Calculated properties

| Compound | Space group | System | Theory | Remark | Result |
|---|---|---|---|---|---|
| paraelectric SbSI | - | +2.4% uniaxial strain along [010], other dimensions held | SevenNet-l3i5+D3(BJ) (machine-learned potential) | - | E(ε) − E(0) 2.790 meV atom⁻¹; uniaxial stress (tension positive) 1.253 GPa |
| CoPt3Cu2 | P3m1, no. 156 | - | EAM (force field) | - | volume per atom 13.1 Å³ per atom |
| ordered Ta0.5Nb0.5Ru | P4mm, no. 99 | +3% biaxial strain in the (110) plane | r2SCAN+D3(BJ)-ATM | - | DOS within ~0.4 eV of E_F 0.746 states/eV per atom |
| TlV3O8 | P21/m, no. 11 | - | PBE+U | - | formation energy per atom -2.20 eV/atom |
| InNbO4 | P-4m2, no. 115 | - | DFT-PBEsol | doubtful | CBM effective mass 0.68 m₀ |
| ordered Ta0.5Nb0.5B | R-3m, no. 166 | - | MACE-MPA-0 (machine-learned potential) | without LO-TO splitting | highest Γ-point phonon frequency 677 cm^-1 |
| Mg7La | P4/mmm, no. 123 | -1% biaxial strain in the (001) plane | SevenNet-l3i5 (machine-learned potential) | without LO-TO splitting | highest Γ-point phonon frequency 203 cm^-1 |
| hexagonal InGaO3 | P63/mmc, no. 194 | +1.5% uniaxial strain along [0001] | DFT-PBEsol | - | CBM effective mass 0.19 m₀ |